First-principles data

NH2NH* on Ir(111) with C5H5 preadsorbed at 1.9 nm⁻², lateral cell area: 1.61 nm² by rev-vdW-DF2 (remark: the layer has a lower arrangement that the search missed) → nearest surface Ir distance from adsorbate N 2.11 Å, N–H bond distance in the adsorbate 1.03 Å, d(N–N) in the adsorbate 1.45 Å